First-principles data

We ran PET-OMat-S (machine-learned potential) on a sheet of Zn2NBr (+1% biaxial strain in its plane) and found that its energy relative to the unstrained cell is 1.954 meV/atom and its mean in-plane stress, positive in tension is 1.132 N/m. When hexagonal S₂W (P6₃/mmc) (ε_biax = -3% in the (0001) plane, all other strains zero) is calculated with PET-OMat-S+D3(BJ) (machine-learned potential), the energy relative to the unstrained cell is 29.74 meV/atom and the mean in-plane stress, positive in tension is -9.643 GPa. We ran LDA on tetragonal BaO₂Sn (P4mm) ((001) plane strained biaxially by -2.25%) (remark: doubtful: it relaxed to a cell whose proportions differ from the given one's by over 8%) and found that its energy relative to the unstrained cell is 6.298 meV/atom and its mean in-plane stress, positive in tension is -2.544 GPa. We ran PBE+D3(BJ) on TiZrS4 (P-3m1) (-2.4% biaxial strain in the (0001) plane) and found that its energy relative to the unstrained cell is 13.55 meV/atom and its mean in-plane stress, positive in tension is -4.128 GPa. When trigonal AlAs₂Ga₂P (P3m1) ((0001) plane strained biaxially by +0.5%) is calculated with GFN1-xTB (tight binding), the energy relative to the unstrained cell is 0.363 meV/atom and the mean in-plane stress, positive in tension is 0.566 GPa. When alpha-Co (ε_biax = -4.5% in the (0001) plane, all other strains zero) is calculated with SevenNet-l3i5 (machine-learned potential), the energy relative to the unstrained cell is 32.89 meV/atom and the mean in-plane stress, positive in tension is -17.33 GPa. We ran PBE on triclinic Ge₂HfN₄O₂Si (P1) (+2% [010] uniaxial strain, lateral dimensions fixed) (remark: doubtful) and found that its energy relative to the unstrained cell is 2.993 meV/atom. We ran LDA on trigonal CdMgTe₂ (P3m1) (-3% [11-20] uniaxial strain) and found that its energy relative to the unstrained cell is 3.730 meV/atom and its uniaxial stress, positive in tension is -1.197 GPa. When a sheet of GeBi2Te4 (+3% biaxial strain in its plane) is calculated with PBE, the energy relative to the unstrained cell is 11.55 meV/atom and the mean in-plane stress, positive in tension is 2.641 N/m. When trigonal As₅Ga₅InSb (P3m1) ((0001) plane strained biaxially by +1.2%) is calculated with LDA, the energy relative to the unstrained cell is 2.748 meV/atom and the mean in-plane stress, positive in tension is 1.659 GPa. We ran SevenNet-l3i5 (machine-learned potential) on monoclinic As₄Nb₂P₃SbTa₂ (Cm) (ε_biax = -1.5% in the (010) plane, all other strains zero) and found that its energy relative to the unstrained cell is 8.644 meV/atom and its mean in-plane stress, positive in tension is -5.321 GPa. When trigonal As₂Mg₃ ((10-10) plane strained biaxially by -2%) is calculated with PET-MAD-S 1.6+D3(BJ) (machine-learned potential), the energy relative to the unstrained cell is 5.601 meV/atom and the mean in-plane stress, positive in tension is -2.187 GPa. When a sheet of HfNI (+1% biaxial strain in its plane) is calculated with PBEsol, the energy relative to the unstrained cell is 2.686 meV/atom and the mean in-plane stress, positive in tension is 2.388 N/m. We ran PET-OMat-S+D3(BJ) (machine-learned potential) on Cd4SeTe3 (Pmm2) (-4.5% biaxial strain in the (100) plane) and found that its energy relative to the unstrained cell is 25.47 meV/atom and its mean in-plane stress, positive in tension is -2.653 GPa. When tetragonal GeSn (I-4m2) ((110) plane strained biaxially by -0.5%) is calculated with GFN1-xTB (tight binding), the energy relative to the unstrained cell is 0.539 meV/atom and the mean in-plane stress, positive in tension is -0.912 GPa. We ran PBEsol on ZrSnS2Se2 (C2) (+3% uniaxial strain along [010], other dimensions held) (remark: doubtful: it relaxed to a cell whose proportions differ from the given one's by over 8%) and found that its energy relative to the unstrained cell is 1.994 meV/atom and its uniaxial stress, positive in tension is 0.786 GPa. We ran PET-OMAD-S (machine-learned potential) on rhombohedral BiLi₂O₆Sb (R3) ((0001) plane strained biaxially by -1.6%) and found that its energy relative to the unstrained cell is 5.156 meV/atom and its mean in-plane stress, positive in tension is -4.401 GPa. When monoclinic MgO₇Zn₆ (C2/m) (+2.4% [010] uniaxial strain, lateral dimensions fixed) is calculated with PBEsol, the energy relative to the unstrained cell is 4.572 meV/atom and the uniaxial stress, positive in tension is 6.534 GPa. We ran PBEsol on hexagonal As₂CCa₂Sc₂ (P-6m2) (+2.4% [0001] uniaxial strain) and found that its energy relative to the unstrained cell is 3.529 meV/atom and its uniaxial stress, positive in tension is 2.287 GPa. When Ga5As4Sb (Cm) (+3% uniaxial strain along [010], other dimensions held) is calculated with GFN1-xTB (tight binding), the energy relative to the unstrained cell is 6.348 meV/atom and the uniaxial stress, positive in tension is 2.613 GPa. When L12 NiPt₃ (Pm-3m) ((110) plane strained biaxially by -3.6%) is calculated with PBE (remark: doubtful), the energy relative to the unstrained cell is 38.29 meV/atom and the mean in-plane stress, positive in tension is -10.22 GPa. We ran MACE-MPA-0 (machine-learned potential) on orthorhombic Ce₂O₆Zr (Immm) ((100) plane strained biaxially by +1%) and found that its energy relative to the unstrained cell is 2.135 meV/atom and its mean in-plane stress, positive in tension is 2.659 GPa. When sinoite (N₂OSi₂) ((010) plane strained biaxially by +1.5%) is calculated with PBE (remark: doubtful), the energy relative to the unstrained cell is 5.670 meV/atom. We ran PBE+D3(BJ) on B1 MgTe (-1% [111] uniaxial strain) and found that its energy relative to the unstrained cell is 0.639 meV/atom and its uniaxial stress, positive in tension is -0.798 GPa.